Task: estimate the RPBE ΔSCF on r²SCAN+rVV10 geometries result for a surface Ru atom (bonded to 9 Ru, and to F of the adsorbate; level with the adsorbate-free surface's top heavy atom; one of 3 alike) beside adsorbed atomic F on clean (0001) surface of ruthenium (coverage 0.99 per nm²) (remark: its lab check passed, but had no case like this).
Answer: Ru 3d5/2 BE (vs. EF, one-point calibration to experiment) 279.74 eV and EB(Ru 3d5/2) − EB(substrate Ru 3d5/2) -0.26 eV